{"formula": "BaMnF6", "sg": "R-3m", "xc": "GGA-PBEsol", "cell volume per atom [Å³/atom]": 13.5}